We ran GAM on NiMnYGe2 (I-4m2, #119) and found that its DOS near E_F (about ±0.2 eV) is 0.498 states/eV per atom, its spin polarization near E_F is -25.33 % and its maximum spin magnetic moment on a single atom is 3.618 μ_B.
When BaSiO3 (P212121, #19) (biaxial ε_∥ = -2.4%, (001) plane) is calculated with r²SCAN, the first-shell Ba bond distance (max.) is 3.004 angstrom and the lattice strain Δd/d_0 of the (001) planes is 2.297 %.
When Mo3B4 (Immm, #71) is calculated with GGA-PBEsol, the elastic Debye temperature θ_D is 757.2 K.
When Pb2TiO4 (I4/mmm) is calculated with LDA, the computed lowest direct bandgap is 1.392 eV.
When LaFCl2 (R3m, #160) ([1-100] axis strained by +1.5%, remaining dimensions unchanged) is calculated with LDA, the computed lowest direct bandgap is 4.096 eV.
When Al4PtRu3 (R-3m, #166) (biaxial ε_∥ = +0.75%, (0001) plane) is calculated with r²SCAN, the lattice strain Δd/d_0 of the (0001) planes is -0.500 %.
We ran GGA-PBEsol on Zn4CoMgO6 (P3, #143) and found that its DOS near E_F (about ±0.4 eV) is 0.228 states/eV per atom, its spin polarization near E_F is -95.27 % and its maximum spin magnetic moment on a single atom is 2.487 μ_B.
When Mo2WS2Te4 (P3m1, #156) (+2% uniaxial deformation along [11-20]) is calculated with r²SCAN+D3(BJ), the energy difference ΔE with respect to the unstrained lattice is 4.114 meV per atom and the uniaxial tensile stress (negative in compression) is 2.826 GPa.